{"formula": "monoclinic ScLaC2", "sg": "Pm, No. 6", "xc": "r²SCAN+rVV10", "V/N [Å³ per atom]": 17.6}
{"formula": "orthorhombic Zn3Sb2P4", "sg": "Pna21, No. 33", "xc": "r²SCAN+rVV10", "V/N [Å³ per atom]": 23.1}
{"formula": "cubic CdLi2Ge", "sg": "F-43m, No. 216", "xc": "r²SCAN+D4", "V/N [Å³ per atom]": 16.5}
{"formula": "orthorhombic Mn4CrVGe2C2", "sg": "Amm2, No. 38", "xc": "DFT-r2SCAN", "V/N [Å³ per atom]": 11.8}